Computed values

| Crystal | Symmetry | Method | Result |
|---|---|---|---|
| TeSe2 | P4_12_12, tetragonal | SCAN | optical absorption threshold at 10 per micron 1.323 eV; reflectance R at λ = 589 nm 51.76 %; 589 nm refractive index 4.979; optical extinction coefficient at a wavelength of 589 nm 2.353; 193 nm refractive index 1.161; optical extinction coefficient at a wavelength of 193 nm 1.142 |
| MgGa | C2/m, monoclinic | r²SCAN | density of states within about 0.2 eV of the Fermi energy 0.341 states/eV per atom; average Fermi velocity 11.29 10⁵ m/s |